{"formula": "gallium oxide", "sg": "C2/m", "case": "(101) face, β-gallia-type structure, axes b < c < a, β = 104°, 16.4 Å slab, relaxed in the 1×1 cell, a corrugated cut whose sides interlock by 1.27 Å, with Ga outermost on both sides", "xc": "r2SCAN", "remark": "may depend on the slab's thickness; the clean faces are a reconstruction, which may need heat to form; may be a surface state", "ionisation potential (vacuum level minus highest occupied level) [eV]": 7.24}
{"formula": "silicon nitride", "sg": "P63/m", "case": "(11-21) face, β-Si3N4-type structure, 13.8 Å slab, relaxed in the 1×1 cell, a corrugated cut whose sides interlock by 0.52 Å, with Si outermost on both sides", "xc": "r2SCAN", "remark": "a lower structure may be missing; may depend on the slab's thickness; may be a surface state", "ionisation potential (vacuum level minus highest occupied level) [eV]": 5.82}